Relaxed structures from a DFT study of Mg on Al's site at the Al core of the 30° Shockley partial in AlAs (F-43m)

They can include metastable forms and reference structures, such as a clean host or a free molecule. Learned potentials proposed many of the starting structures, and made any amorphous part.

The defect in the dipole's cell (Al287As288Mg, charge +3), relaxed in r2SCAN:
576
Lattice="21.4726 -19.6914 0.9582 20.3661 19.6914 -0.876 0 0 16.0645" pbc="T T T"
As 12.509 9.414 -0.369
Al 14.84 10.237 -0.261
Al 28.768 10.235 -0.298
As 14.862 12.712 -0.26
As 17.214 6.151 -0.195
Al 19.536 6.961 -0.156
Al 26.486 6.968 -0.188
As 19.508 9.418 -0.19
As 26.461 9.415 -0.215
Al 21.827 10.232 -0.176
As 21.828 12.689 -0.16
Al 17.205 13.508 -0.188
Al 24.143 13.505 -0.181
As 21.944 2.861 -0.055
Al 17.285 3.695 -0.118
Al 24.243 3.687 -0.064
As 24.184 6.139 -0.142
As 17.268 15.968 -0.125
As 24.165 15.962 -0.118
Al 19.607 16.812 -0.083
As 12.996 -0.455 0.133
As 19.772 -0.407 0.074
As 26.739 -0.427 0.126
Al 15.241 0.422 0.054
Al 22.079 0.408 0.075
Al 29.008 0.443 0.11
As 17.593 -3.677 0.209
As 24.578 -3.694 0.229
Al 19.902 -2.862 0.184
Al 13.015 -2.917 0.284
Al 26.895 -2.888 0.274
As 29.311 -6.988 0.402
As 31.62 -3.685 0.409
Al 10.741 -6.299 0.465
Al 31.636 -6.168 0.494
As 10.777 -3.89 0.469
As 33.875 -0.398 0.48
As 8.402 -7.017 0.596
Al 33.953 -2.908 0.637
Al 6.099 -2.899 0.703
As 6.147 -0.428 0.84
Al 3.909 0.446 0.934
As 41.288 -0.417 1.005
Al 39.001 0.424 1.079
As 4.239 2.887 1.19
Al 6.6 3.682 1.267
As 6.654 6.143 1.375
Al 34.642 3.836 1.486
As 34.597 6.262 1.493
Al 9 6.923 1.562
Al 11.344 10.246 1.619
Al 32.217 0.726 1.749
As 11.442 2.82 1.67
As 32.302 3.096 1.749
As 13.706 6.14 1.718
Al 29.946 7.025 1.71
As 29.941 9.461 1.702
As 9.594 -0.61 1.754
Al 13.764 3.681 1.796
As 27.658 6.164 1.819
Al 16.034 6.961 1.797
As 16.016 9.425 1.757
As 22.989 9.413 1.832
Al 18.346 10.234 1.814
Al 25.3 10.229 1.8
As 18.358 12.696 1.827
As 25.295 12.682 1.813
As 18.46 2.87 1.915
Al 20.772 3.686 1.939
Al 27.689 3.718 1.894
As 20.705 6.141 1.863
Al 23.017 6.959 1.862
Al 20.683 13.515 1.855
As 20.733 15.975 1.922
Al 23.056 16.807 1.915
As 25.412 2.863 1.954
Al 21.093 -15.973 2.145
As 16.314 -0.406 2.117
As 23.26 -0.419 2.098
Al 11.786 0.406 2.06
Al 18.616 0.418 2.081
Al 25.551 0.413 2.103
As 18.775 -16.803 2.184
As 21.152 -13.514 2.236
Al 23.476 -12.702 2.25
As 21.079 -3.683 2.201
Al 16.44 -2.862 2.22
Al 23.392 -2.874 2.217
As 30.178 -0.421 2.197
Al 16.556 -12.649 2.297
As 16.537 -10.204 2.327
As 23.492 -10.24 2.286
Al 18.855 -9.399 2.284
Al 25.818 -9.437 2.335
As 25.807 -6.97 2.315
As 18.824 -6.947 2.273
Al 21.14 -6.139 2.262
As 14.141 -3.696 2.312
As 28.096 -3.692 2.316
Al 14.182 -6.151 2.352
Al 28.133 -6.168 2.39
Al 9.561 -3.01 2.394
Al 30.427 -2.902 2.385
As 30.493 -10.288 2.48
Al 11.893 -9.427 2.469
As 11.879 -6.987 2.498
As 32.83 -6.957 2.527
Al 7.238 -6.204 2.615
Al 35.155 -6.106 2.669
As 7.251 -3.755 2.662
As 35.188 -3.595 2.698
Al 7.496 0.415 2.731
Al 37.593 -2.851 2.827
Mg 35.408 0.509 2.833
As 2.84 -0.421 2.951
As 37.773 -0.422 2.984
Al 0.554 0.425 2.987
As 7.82 2.823 3.262
As 35.706 2.982 3.451
Al 33.446 7.032 3.54
Al 10.19 3.587 3.611
As 10.182 6.072 3.599
As 12.51 9.414 3.648
As 31.121 6.253 3.709
Al 12.511 6.934 3.704
Al 14.836 10.252 3.741
Al 28.774 10.257 3.721
As 14.849 12.734 3.729
As 14.947 2.862 3.845
Al 31.085 3.834 3.766
As 17.21 6.143 3.821
Al 26.489 6.977 3.829
As 19.511 9.417 3.827
As 26.469 9.426 3.801
Al 21.831 10.234 3.841
Al 17.193 13.519 3.827
Al 24.159 13.515 3.836
As 28.849 2.901 3.916
Al 17.275 3.684 3.902
As 24.189 6.144 3.875
Al 19.534 6.958 3.861
As 21.841 12.695 3.855
As 17.24 15.98 3.883
As 24.212 15.978 3.897
Al 19.579 16.814 3.93
As 21.949 2.864 3.961
Al 24.246 3.692 3.952
As 22.231 -16.807 4.143
As 19.804 -0.411 4.088
As 26.713 -0.427 4.142
Al 15.089 0.415 4.091
Al 22.098 0.412 4.092
Al 28.966 0.467 4.149
Al 24.562 -15.982 4.164
Al 17.636 -15.922 4.202
As 17.609 -3.684 4.225
As 24.574 -3.693 4.246
Al 19.914 -2.865 4.202
As 12.751 -0.422 4.196
As 17.695 -13.473 4.288
As 24.628 -13.523 4.261
Al 20.011 -12.67 4.252
Al 26.961 -12.717 4.331
As 20.011 -10.216 4.29
Al 15.381 -9.406 4.35
Al 22.332 -9.412 4.291
As 15.354 -6.958 4.344
As 22.307 -6.954 4.279
Al 24.629 -6.155 4.31
Al 17.664 -6.138 4.284
Al 12.957 -2.875 4.304
Al 26.891 -2.887 4.296
As 26.989 -10.251 4.355
As 13.069 -10.229 4.442
As 29.326 -6.97 4.42
As 31.667 -3.64 4.436
Al 29.322 -9.451 4.464
Al 10.686 -6.134 4.491
Al 31.652 -6.138 4.51
As 10.643 -3.648 4.5
As 8.394 -6.987 4.614
Al 6.172 -2.9 4.716
Al 34.016 -2.86 4.75
As 6.431 -0.434 4.81
Al 4.091 0.414 4.926
As 34.194 -0.394 4.971
As 41.192 -0.413 5.035
Al 38.899 0.429 5.018
As 4.269 2.87 5.199
Al 6.617 3.673 5.267
As 6.663 6.137 5.379
Al 34.611 3.846 5.45
As 34.589 6.268 5.543
Al 9.004 6.924 5.571
Al 11.342 10.246 5.634
Al 32.221 0.67 5.679
As 11.4 2.791 5.711
As 32.29 3.055 5.747
As 13.695 6.123 5.738
Al 29.945 7.03 5.731
As 29.94 9.465 5.717
Al 13.742 3.657 5.822
As 27.657 6.168 5.838
Al 16.025 6.957 5.809
As 16.009 9.426 5.762
As 22.989 9.41 5.848
Al 18.341 10.234 5.827
Al 25.3 10.225 5.818
As 18.355 12.698 5.835
As 25.291 12.675 5.835
As 18.465 2.87 5.928
Al 27.682 3.724 5.919
As 20.708 6.141 5.878
Al 23.019 6.957 5.88
Al 20.682 13.517 5.864
As 20.732 15.979 5.922
Al 23.057 16.813 5.914
As 25.408 2.864 5.975
Al 20.777 3.687 5.955
As 16.332 -0.413 6.071
As 23.255 -0.418 6.126
Al 18.627 0.418 6.068
Al 25.546 0.414 6.133
As 18.758 -16.806 6.177
Al 21.079 -15.974 6.157
As 21.079 -3.683 6.225
Al 16.439 -2.866 6.22
Al 23.392 -2.874 6.238
As 30.161 -0.411 6.194
As 21.145 -13.514 6.25
Al 23.469 -12.696 6.267
Al 16.551 -12.65 6.312
As 23.49 -10.236 6.302
Al 18.854 -9.4 6.304
As 25.809 -6.968 6.332
As 18.823 -6.946 6.296
Al 21.139 -6.139 6.283
As 14.141 -3.703 6.29
As 28.1 -3.691 6.333
Al 11.662 0.393 6.278
As 16.536 -10.204 6.353
Al 25.818 -9.434 6.354
As 11.881 -6.994 6.445
Al 14.185 -6.156 6.352
Al 28.136 -6.165 6.407
Al 30.427 -2.887 6.394
As 30.493 -10.287 6.493
Al 11.894 -9.432 6.452
As 32.831 -6.96 6.543
Al 7.235 -6.217 6.649
Al 9.536 -3.008 6.633
Al 35.171 -6.161 6.702
As 7.231 -3.772 6.719
As 35.218 -3.683 6.748
Al 37.576 -2.875 6.853
As 2.852 -0.411 6.895
As 37.731 -0.405 7.027
Al 0.554 0.428 6.95
Al 7.369 0.439 6.951
Al 35.467 0.497 6.994
As 9.543 -0.603 7.254
As 7.783 2.858 7.298
As 35.679 2.918 7.422
Al 10.168 3.606 7.641
As 10.174 6.084 7.616
Al 33.433 7.061 7.567
As 31.121 6.246 7.726
Al 12.507 6.936 7.72
As 12.511 9.415 7.663
Al 28.771 10.23 7.747
Al 31.09 3.823 7.766
As 17.214 6.152 7.833
As 19.508 9.419 7.84
As 26.463 9.415 7.821
Al 14.844 10.234 7.763
As 14.865 12.707 7.76
Al 17.202 13.519 7.842
As 14.969 2.864 7.858
As 28.852 2.902 7.934
Al 17.285 3.696 7.913
As 24.186 6.139 7.894
Al 19.537 6.961 7.875
Al 26.488 6.969 7.852
Al 21.827 10.232 7.855
As 21.828 12.69 7.869
Al 24.143 13.504 7.851
As 17.259 15.987 7.9
As 24.164 15.961 7.912
Al 19.601 16.814 7.944
As 21.946 2.862 7.981
Al 24.245 3.687 7.976
As 22.23 -16.807 8.149
As 19.773 -0.406 8.111
Al 15.242 0.422 8.087
Al 22.08 0.409 8.116
Al 17.64 -15.962 8.201
Al 24.566 -15.983 8.168
As 17.592 -3.677 8.243
Al 19.901 -2.861 8.218
As 12.997 -0.456 8.166
As 26.726 -0.426 8.161
Al 28.98 0.467 8.168
As 17.678 -13.507 8.301
As 24.63 -13.524 8.268
Al 19.999 -12.688 8.267
Al 26.967 -12.725 8.341
As 20.006 -10.231 8.305
Al 22.328 -9.42 8.308
As 22.309 -6.96 8.295
Al 24.63 -6.155 8.327
Al 17.654 -6.132 8.302
As 24.58 -3.693 8.263
Al 13.015 -2.917 8.317
Al 26.898 -2.887 8.314
As 26.992 -10.256 8.37
Al 15.371 -9.397 8.369
As 29.332 -6.968 8.436
As 15.339 -6.947 8.365
As 31.679 -3.629 8.447
As 13.048 -10.193 8.468
Al 29.325 -9.451 8.48
Al 10.742 -6.3 8.502
Al 31.659 -6.132 8.525
As 10.778 -3.892 8.504
As 8.404 -7.021 8.634
Al 6.099 -2.9 8.734
Al 34.045 -2.888 8.756
As 6.146 -0.428 8.87
As 34.283 -0.399 8.989
As 41.235 -0.411 9.038
Al 3.907 0.445 8.963
Al 38.937 0.434 9.06
As 4.239 2.886 9.222
Al 6.6 3.683 9.299
As 6.653 6.143 9.407
Al 34.607 3.803 9.472
As 34.596 6.232 9.537
Al 8.999 6.922 9.594
Al 32.267 0.664 9.692
As 11.442 2.82 9.702
As 13.707 6.139 9.749
As 29.946 9.442 9.745
Al 11.342 10.244 9.651
As 9.595 -0.611 9.785
As 32.288 3.043 9.758
Al 13.765 3.68 9.828
Al 16.036 6.959 9.827
Al 29.959 6.999 9.766
As 16.017 9.421 9.784
Al 18.345 10.235 9.843
Al 25.299 10.229 9.834
As 25.294 12.681 9.845
As 18.459 2.871 9.947
Al 27.695 3.718 9.946
As 20.705 6.141 9.895
As 27.661 6.162 9.86
Al 23.017 6.959 9.897
As 22.987 9.413 9.864
As 18.357 12.698 9.853
Al 20.683 13.515 9.884
As 20.732 15.976 9.947
Al 23.056 16.808 9.944
As 25.418 2.861 9.994
Al 20.773 3.687 9.973
As 23.269 -0.418 10.137
Al 11.786 0.406 10.092
Al 18.615 0.419 10.116
As 18.757 -16.805 10.196
Al 21.085 -15.976 10.169
As 21.079 -3.684 10.234
As 16.313 -0.407 10.15
As 30.201 -0.416 10.197
Al 25.564 0.41 10.155
As 21.144 -13.518 10.265
Al 16.55 -12.663 10.325
Al 23.472 -12.703 10.281
As 23.491 -10.242 10.318
Al 18.851 -9.406 10.316
As 18.822 -6.952 10.306
As 25.811 -6.969 10.347
Al 21.138 -6.141 10.295
As 14.14 -3.697 10.346
As 28.11 -3.69 10.349
Al 16.439 -2.862 10.254
Al 23.391 -2.875 10.251
As 16.534 -10.217 10.36
Al 25.819 -9.436 10.367
Al 14.181 -6.153 10.387
Al 28.139 -6.164 10.422
Al 9.56 -3.01 10.427
Al 30.442 -2.891 10.414
As 30.492 -10.288 10.512
Al 11.892 -9.431 10.511
As 11.878 -6.99 10.536
As 32.832 -6.96 10.56
Al 7.237 -6.204 10.648
Al 35.174 -6.173 10.719
As 7.251 -3.755 10.694
As 35.227 -3.694 10.764
Al 7.496 0.415 10.76
Al 37.584 -2.882 10.871
As 2.831 -0.42 10.975
As 37.76 -0.412 11.05
Al 0.543 0.428 11.004
Al 35.506 0.502 11.035
As 7.82 2.823 11.293
As 35.682 2.924 11.457
Al 10.189 3.586 11.643
As 10.181 6.07 11.63
Al 33.445 7.007 11.58
Al 12.51 6.93 11.735
As 12.51 9.408 11.679
Al 31.129 3.74 11.838
As 31.139 6.181 11.756
As 26.467 9.424 11.835
Al 14.843 10.226 11.781
Al 28.774 10.253 11.754
As 14.864 12.696 11.778
As 14.946 2.862 11.877
Al 17.274 3.684 11.934
As 17.208 6.143 11.854
As 24.188 6.143 11.908
Al 19.532 6.958 11.892
Al 26.489 6.975 11.866
As 19.509 9.417 11.857
Al 21.829 10.235 11.872
As 21.839 12.696 11.885
Al 17.199 13.509 11.86
Al 24.158 13.516 11.866
As 17.252 15.976 11.92
As 24.211 15.979 11.926
As 21.951 2.864 11.994
As 28.866 2.884 11.958
Al 24.249 3.691 11.989
Al 19.592 16.805 11.965
As 19.805 -0.411 12.121
Al 15.087 0.415 12.123
Al 22.1 0.411 12.127
As 22.224 -16.806 12.169
Al 17.641 -15.956 12.227
Al 24.559 -15.981 12.193
Al 19.913 -2.867 12.234
As 12.75 -0.422 12.228
As 26.765 -0.424 12.18
Al 29.044 0.455 12.198
As 17.679 -13.503 12.319
As 24.626 -13.522 12.291
Al 20 -12.687 12.283
As 20.004 -10.23 12.321
Al 22.326 -9.419 12.322
As 22.305 -6.96 12.31
Al 24.628 -6.156 12.34
Al 17.662 -6.143 12.316
As 17.608 -3.688 12.257
As 24.576 -3.693 12.276
Al 12.956 -2.875 12.337
Al 26.894 -2.886 12.324
Al 26.961 -12.716 12.363
As 26.99 -10.249 12.387
Al 15.378 -9.417 12.383
As 15.353 -6.967 12.377
As 13.069 -10.25 12.479
Al 29.325 -9.448 12.496
As 29.335 -6.965 12.451
Al 10.684 -6.133 12.524
Al 31.663 -6.123 12.542
As 10.642 -3.647 12.532
As 31.692 -3.619 12.471
As 8.393 -6.99 12.647
Al 6.171 -2.898 12.746
Al 34.073 -2.882 12.773
As 6.431 -0.433 12.838
Al 4.091 0.415 12.949
As 34.343 -0.405 12.986
As 41.212 -0.42 13.063
Al 38.934 0.432 13.093
As 4.266 2.87 13.228
Al 6.616 3.672 13.297
As 6.661 6.136 13.41
Al 34.594 3.787 13.529
As 34.6 6.22 13.568
Al 9.002 6.921 13.602
As 11.399 2.791 13.743
As 29.942 9.451 13.743
Al 11.341 10.24 13.664
As 32.321 2.924 13.835
As 13.694 6.122 13.771
Al 16.026 6.952 13.846
Al 29.952 7.012 13.754
As 16.011 9.419 13.807
Al 25.297 10.227 13.848
Al 13.741 3.656 13.854
As 20.705 6.141 13.91
As 27.66 6.159 13.869
Al 23.016 6.958 13.911
As 22.986 9.412 13.88
Al 18.342 10.229 13.859
As 18.359 12.692 13.868
As 25.288 12.677 13.866
Al 20.685 13.513 13.898
Al 23.062 16.813 13.947
As 18.463 2.87 13.96
As 25.417 2.86 14.007
Al 20.775 3.687 13.985
Al 27.697 3.712 13.959
As 20.738 15.975 13.958
As 16.33 -0.414 14.102
Al 18.625 0.417 14.099
As 18.76 -16.806 14.215
Al 21.085 -15.973 14.188
As 23.268 -0.419 14.154
As 30.247 -0.418 14.233
Al 25.565 0.409 14.157
Al 32.487 0.514 14.241
As 21.143 -13.516 14.283
Al 16.551 -12.667 14.349
Al 23.468 -12.698 14.298
As 23.487 -10.239 14.333
Al 18.852 -9.407 14.336
As 18.821 -6.952 14.328
Al 21.138 -6.142 14.313
As 14.141 -3.705 14.321
As 21.08 -3.685 14.255
Al 16.439 -2.867 14.252
Al 23.393 -2.875 14.267
Al 11.66 0.393 14.31
As 16.534 -10.219 14.384
Al 25.815 -9.437 14.384
As 25.805 -6.972 14.362
Al 14.184 -6.158 14.383
Al 28.131 -6.172 14.434
As 28.092 -3.7 14.357
Al 30.412 -2.889 14.423
As 30.491 -10.291 14.525
Al 11.891 -9.435 14.48
As 11.88 -6.996 14.474
As 32.828 -6.968 14.575
Al 7.232 -6.214 14.677
Al 35.173 -6.188 14.736
As 7.229 -3.769 14.749
Al 9.534 -3.005 14.665
As 35.23 -3.717 14.778
Al 37.589 -2.898 14.9
As 2.868 -0.412 14.923
Al 0.576 0.43 14.981
Al 7.367 0.439 14.982
Al 35.606 0.493 14.994
As 37.822 -0.437 15.108
As 9.541 -0.602 15.286
As 7.781 2.858 15.33
As 35.718 2.908 15.491
As 10.173 6.084 15.649
Al 33.434 7.056 15.582
Al 10.166 3.605 15.673
Al 31.116 3.818 15.787
As 31.123 6.243 15.754
Al 12.506 6.936 15.752
As 14.969 2.864 15.89
As 28.874 2.888 15.968
As 22.232 -16.805 16.182
Al 24.567 -15.985 16.199
Al 17.667 -15.958 16.257
As 17.686 -13.504 16.341
As 24.629 -13.526 16.299
Al 20.005 -12.685 16.304
As 20.008 -10.229 16.338
Al 22.329 -9.419 16.341
As 22.308 -6.96 16.327
Al 17.654 -6.133 16.333
Al 26.964 -12.731 16.373
As 26.985 -10.264 16.401
Al 15.371 -9.398 16.398
As 15.34 -6.948 16.394
Al 24.629 -6.156 16.357
As 13.049 -10.196 16.489
Al 29.316 -9.465 16.512
